An In atom (bonded to 5 O at 2.01 to 2.28 Å) in low-density a-InGaZnO₄ (ρ = 5.24 g/cm³) (defect-free, melt-quenched sample 4) was studied in LAK on r2SCAN geometries (remark: such values missed their lab check, which had only other elements; a learned potential made the glass; the sign means little, as η is near 1), where its quadrupole coupling C_Q of ¹¹⁵In equals -240 MHz.